| Formula | Space group | Case | Theory | Result |
|---|---|---|---|---|
| Hf₂TiSe₄S₂ | #12 | - | rVV10 | maximum phonon frequency at Γ (simulation cell) 302.4 cm⁻¹ |
| Mg2Cd3S5 | R3m | +1.5% biaxial strain in the (0001) plane | HSE06 | calculated bandgap energy 2.68 eV |
| HfO₂ | #137 | -3.6% (001) biaxial strain | r2SCAN | E_strain 60.34 meV atom⁻¹; avg. in-plane stress (+ = tension) -25.27 GPa |
| RbAu₃Si | #160 | - | r2SCAN | minimum optical phonon frequency ω_min at the Γ point (imaginary modes negative) 46.87 cm⁻¹ |